Calculated properties

La,Ti-codoped t-HfO2 (P42/nmc) with 12.5% La and 6.25% Ti on the cation sublattice and 3.12% of O sites vacant for charge compensation, zero stress, one Hf26La4Ti2O62 special quasirandom structure (SQS)
functional: r2SCAN+rVV10
remark: the tetragonal cell is distorted, and is tetragonal only on average
average dynamical charge of La, Born (transverse): 4.23 e
average dynamical charge of Hf, Born (transverse): 5.21 e
average dynamical charge of Ti, Born (transverse): 5.02 e
average dynamical charge of O, Born (transverse): -2.62 e